Q: What does r2SCAN+D3(BJ) give for C4H10NO5Re in Pca21 (at 1.5 GPa)?
A: The longest distance from H to its first shell of neighbours is 1.097 Å and the change in volume is -7.033 %.

Q: What does r²SCAN give for Y6As2SbBi3 in C2/m?
A: The density of states within about 0.4 eV of the Fermi level is 0.126 states/eV per atom.

Q: What does GGA-PBEsol give for KNdO2 in R-3m (+1.5% biaxial strain in the (10-10) plane, other dimensions held)?
A: The density of states within about 0.2 eV of the Fermi level is 1.142 states/eV per atom, the mean Fermi velocity is 0.842 10⁵ m/s, the spin polarisation near the Fermi level is 100 %, the largest spin moment on one atom is 2.844 μB, the energy relative to the unstrained cell is 3.628 meV/atom and the mean in-plane stress, positive in tension is 2.468 GPa.

Task: estimate the r2SCAN+D3(BJ) result for HfZrSe6 in Pm (on the lattice of HfZrS6).
Answer: mean distance to the nearest neighbour 2.570 Å and mean distance from the Se site to its first shell of neighbours 2.637 Å

Task: estimate the HSE result for In4Al3Sb4As3 in Imm2.
Answer: electron effective mass 0.06 m_e

Task: estimate the PET-OMat-S (machine-learned potential) result for ScNbMnFe in F-43m.
Answer: lowest optical phonon at the zone centre (negative if imaginary) 199.6 cm⁻¹

Q: What does GGA-PBEsol give for MnFe3Co3Pt in P4mm (-1% biaxial strain in the (001) plane) (remark: not the ground state)?
A: The magnetic moment is 1.90 μB/atom.

Task: estimate the HSE result for NbCd3 in Pm-3m.
Answer: computed band gap 0.00 eV

Q: What does vdW-DF-C09 give for LaPd4Al3 in R-3m (remark: doubtful: it includes the strain energy of another functional's geometry)?
A: The formation energy is -0.83 eV/atom.

Task: estimate the PBEsol+D3 result for In3AlP2Sb2 in P3m1 (-0.5% biaxial strain in the (10-10) plane).
Answer: computed band gap 0.00 eV

Q: What does r²SCAN give for Pt10PbSi in Pmmm?
A: The formation energy is -0.12 eV/atom.

Task: estimate the GGA-PBEsol result for NiCo4Ga3 in P4/mmm.
Answer: volume 11.2 Å³/atom

Q: What does GGA-PBEsol give for WN in P63/mmc?
A: The density of states within about 0.2 eV of the Fermi level is 0.503 states/eV per atom.

Q: What does CAM-B3LYP give for C3H3N7O3 in P-1 (+1.6% biaxial strain in the (100) plane, other dimensions held)?
A: The computed band gap is 7.52 eV.

Q: What does r²SCAN give for LaYAgAl in P4mm?
A: The density of states within about 0.2 eV of the Fermi level is 0.689 states/eV per atom and the mean Fermi velocity is 3.351 10⁵ m/s.

Q: What does OFR2 give for Ag2HgSnSTe3 in Cm (+0.8% biaxial strain in the (010) plane)?
A: The volume is 30.7 Å³/atom.